Calculated properties

compound & space group & case & method & remark & result \\
\hline
non-crystalline In-Zn oxide of metal composition In:Zn = 1:1 & - & Zn atom (bonded to 4 O; 2.34 Å from the defect) at interstitial H (charge -1; as a hydroxyl; nearest metals Zn at 2.3 Å, Zn at 2.5 Å, In at 2.8 Å, Zn at 3.3 Å and In at 3.3 Å) & r²SCAN & not checked against measurements; a learned potential made the glass; it may ionize in a larger cell; metals trap two of the electrons, and in HSE06 such forms are almost never as stable as charge +1; without the cell's charged background, about 0.2 eV higher per unit of positive charge; with the core hole its sign may differ & initial-state Zn 1s binding-energy shift (relative to its element's mean in the defect-free film) -0.04 eV; initial-state Zn 1s binding-energy shift (relative to the same atom without the defect) -0.23 eV \\
wurtzite GaN & P63mc & Mg on Ga's site next to Zn on Ga's site, net spin 2 μB at charge 0 and 1 μB at charge -1 & HISS & - & mass-weighted displacement ΔQ between the charge states (0/-1) 2.14 amu^½ Å; largest displacement of an atom between the charge states (0/-1) 0.19 Å \\
IGZO & P2/m, No. 10 & Re_Ga center, Ga and Zn ordered in rows, charge +2, spin 1, about Cs symmetry, nucleus: In with 6 O at 2.15 to 2.31 Å, 3.69 Å from the atom with the most spin & r2SCAN on HSE06 geometries & the isotropic part lacks core polarization & isotropic ¹¹⁵In hyperfine coupling a 34.6 MHz; axial ¹¹⁵In hyperfine coupling b (A∥ = a + 2b) 2.06 MHz \\
decomposition of adsorbed Rh(C2H4)2 to adsorbed Rh(C2H4) and adsorbed C2H4 on the Rh(100) surface & - & - & harmonic transition-state theory on r2SCAN+rVV10//rev-vdW-DF2 & the same calculation in rev-vdW-DF2 missed its lab check on barriers & log10 of the forward rate constant in s⁻¹ (200 °C) 10.3; log10 of the forward rate constant in s⁻¹ (300 °C) 10.8; log10 of the forward rate constant in s⁻¹ (400 °C) 11.2; log10 of the backward rate constant in s⁻¹ (300 °C, per site at unit coverages) 10.8 \\
Si(110) covered with hydrogen except at the reacting site & - & band of the Si-H stretch of SiH bonded to Ge and two Si (one mode per cell) beside the reacting site before the step SiH4(g) → SiH3* + H* (at two bonded surface atoms (bare Ge and bare Ge)), slab model with a cell area of 1.3 nm² & PBEsol & - & mean length of the stretching bonds 1.513 Å \\
Hf0.75Zr0.25O2 (polar orthorhombic Pca2₁) doped with Ga on 6.25% of the cation sublattice and charge-balanced by vacancies on 1.56% of O sites & - & σ = 0, one Hf23Zr7Ga2O63 SQS supercell, coherent polarization reversal with polar/spacer layer exchange & r²SCAN & the same calculation in r2SCAN+rVV10 missed its lab check; another path to the same state is lower; real films switch at far lower fields & intrinsic coercive field from the path's steepest slope (forward) 11.5 MV/cm; intrinsic coercive field from the path's steepest slope (backward) 8.9 MV/cm \\
HZO & Pc, No. 7 & W_Hf-H_i complex, net magnetization 1 μB (q = 0), 2 μB (q = -1), metastable geometry for q = 0 & HSE06 & - & mass-weighted displacement ΔQ between the charge states (0/-1) 2.20 amu^½ Å; largest displacement of an atom between the charge states (0/-1) 0.12 Å \\
In-P bond breaking by HBr(aq) in InP modeled as an In(OH)2(H2O)-PH2 cluster & - & extra explicit H2O: 3, etchant: 1 mol/L, preassociated, pathway: metal binds incoming ligand first & LC-ωPBE-D3(BJ)/SMD//B3LYP-D4 & this method missed its lab check; the metal has fewer neighbors than in many solids, so may react far more easily than its film; the metal may hold too few waters; ωB97M-V's barriers on metals are below measured ones & Gibbs energy barrier at 25 °C (largest rise from the reactants or any minimum reached first) 78.3 kJ/mol; log10 of the Eyring rate per bond in s⁻¹ (25 °C, 1 mol/L of preassociated etchant) -0.9 \\
cluster of 2 Nb atoms on α-cristobalite SiO2(101) terminated by 2.4 OSi(CH3)3 and 2.4 OH groups per square nanometer & - & lowest in energy among the heaped or upright isomers & r2SCAN+rVV10 & may include a change of the surface itself; an atom lies within the surface & shortest Nb-Nb distance within the cluster 2.09 Å; shortest distance to a surface O atom 2.42 Å; net Bader charge on the cluster 0.34 e; net Hirshfeld spin moment on the cluster 0.1 μB; adhesion energy against the free cluster frozen in this shape (positive if bound) 1.15 eV \\
zirconium nitride & Fm-3m, No. 225 & randomly distributed substitutional Mo on Zr sites, 2.9 defects per 100 lattice sites, i.e. 6% of the Zr sublattice & PBEsol & - & root-mean-square displacement of the atoms from their lattice sites 0.03 Å; largest principal strain against the perfect crystal at equal volume (in any cell, uncertain by up to 2 points) 0.2 % \\
free-standing 2H-MoTe2 monolayer containing C_Te next to V_Te in the opposite Te sublayer & - & - & HSE06 & - & most stable charge with Fermi level in mid gap 0.00 e; highest stable charge 0.00 e; lowest stable charge -1 e \\
an extra Pt atom in amorphous Hf41Si11N48 & - & relaxed from the largest voids, mean over sites & r²SCAN & not checked against measurements; a learned potential made the glass & solution energy (against bulk Pt) -1.00 eV \\